- CoSTe in P3m1, No. 156: rVV10 elastic constant C13 39.44 GPa, elastic constant C33 47.35 GPa, elastic constant C44 13.09 GPa, Poisson's ratio (Hill average) 0.334